DFT results

crystal & space group & system & theory & remark & result \\
\hline
reaction C6H6* → cyclo[CCHCHCHCHCH]* + H* on Si-terminated Mo3Si(110) precovered with 17.7 Si per nm² & - & cell cross-section 1.35 nm^2 & harmonic transition-state theory on r2SCAN+rVV10//rev-vdW-DF2 & the same calculation in rev-vdW-DF2 missed its lab check on clean surfaces' barriers; the search may have missed a lower arrangement of the layer & log10 of the forward rate constant in s⁻¹ (200 °C) 3.3; log10 of the forward rate constant in s⁻¹ (300 °C) 4.8; log10 of the forward rate constant in s⁻¹ (400 °C) 5.9; log10 of the reaction probability per collision from the gas (300 °C) -5.1 \\
cubic InAl$_3$As$_4$ (indium aluminum arsenide) & P$\bar{4}$3m, #215 & N$_{\mathrm{i}}$ center, alloy with ordered site occupancies & DD-RSH-CAM & - & distance from the N atom to its nearest neighbour, Al (charge +1) 1.78 Å; distance from the N atom to its nearest neighbour, As (charge 0) 1.83 Å; distance from the N atom to its nearest neighbour, Al (charge -1) 1.79 Å; distance from the N atom to its nearest neighbour, Al (charge -3) 1.85 Å \\